First-principles data

According to r2SCAN+rVV10, Na₃NbSe₄ [#215] has an electron density-of-states effective mass of 4.1 mₑ, a NC (300 K) of 2e+20 cm⁻³, an energy offset of the second conduction band from the first of 0.00 eV, a hole mass of 4.4 mₑ, a valence-band density-of-states effective mass of 8.1 mₑ and a Nv at 300 K of 5.8e+20 cm⁻³.
At the r2SCAN+rVV10 level, CsGaPu₂Cl₈ [#10] shows an electron density-of-states effective mass of 7.4 mₑ, a NC (300 K) of 5.1e+20 cm⁻³, a ΔE to next CB (same spin) of 0.00 eV, a spin splitting between the conduction band edges of 1.62 eV, a hole mass of 9.3 mₑ and a valence-band density-of-states effective mass of 5.5 mₑ.
According to r2SCAN+rVV10, Sr₃As₂ (tristrontium diarsenide) [#122] has an electron density-of-states effective mass of 0.18 mₑ, a NC (300 K) of 2e+18 cm⁻³, an energy offset of the second conduction band from the first of 0.65 eV, a hole mass of 0.88 mₑ, a valence-band density-of-states effective mass of 1.3 mₑ and a Nv at 300 K of 3.9e+19 cm⁻³.
At the r2SCAN+U level, Sr4LaMn5O13 [Pm] shows an electron density-of-states effective mass of 4.8 mₑ, a NC (300 K) of 2.6e+20 cm⁻³, a ΔE to next CB (same spin) of 0.22 eV, a hole mass of 2.7 mₑ, a valence-band density-of-states effective mass of 6.0 mₑ and a Nv at 300 K of 3.7e+20 cm⁻³.
According to r2SCAN+U, BaGa₂UBr₈ [#10] has an electron density-of-states effective mass of 9.0 mₑ, a NC (300 K) of 6.8e+20 cm⁻³, a ΔE to next CB (same spin) of 0.06 eV, a spin splitting between the conduction band edges of 1.05 eV, a hole mass of 2.3 mₑ and a valence-band density-of-states effective mass of 1.5 mₑ.
According to r2SCAN+rVV10, TlCrGeSe₃ [#11] has an electron density-of-states effective mass of 1.2 mₑ, a NC (300 K) of 3.4e+19 cm⁻³, a ΔE to next CB (same spin) of 0.00 eV, a spin splitting between the conduction band edges of 0.71 eV, a hole mass of 0.38 mₑ and a valence-band density-of-states effective mass of 0.94 mₑ.
According to r2SCAN meta-GGA, Na₃EuTi₂Nb₂O₁₂ [#1] has an electron density-of-states effective mass of 7.0 mₑ, a NC (300 K) of 4.7e+20 cm⁻³, a ΔE to next CB (same spin) of 2.10 eV, a spin splitting between the conduction band edges of 2.16 eV, a hole mass of 10 mₑ and a valence-band density-of-states effective mass of 7.0 mₑ.
At the r2SCAN meta-GGA level, PtSO4 [C2/c] shows an electron density-of-states effective mass of 3.9 mₑ, a NC (300 K) of 1.9e+20 cm⁻³, an energy offset of the second conduction band from the first of 0.11 eV, a hole mass of 3.6 mₑ, a valence-band density-of-states effective mass of 4.1 mₑ and a Nv at 300 K of 2.1e+20 cm⁻³.